First-principles data

Compound	Case	Functional	Remark	¹⁷O C_Q [MHz]
a-InGaZnO4 (low density, 4.75 g/cc)	O atom (bonded to 2 In and 1 Ga; 2.89 Å from the defect) at an O vacancy (charge +2; the missing O was bonded to 2 In and 1 Zn; nearest metals In at 2.5 Å, Zn at 2.6 Å, In at 2.7 Å, Ga at 3.3 Å and Ga at 3.6 Å)	HSE06 on r2SCAN geometries	such values missed their lab check; a learned potential made the glass; the structure isn't a minimum in HSE06; includes a lasting rearrangement of the glass	7.22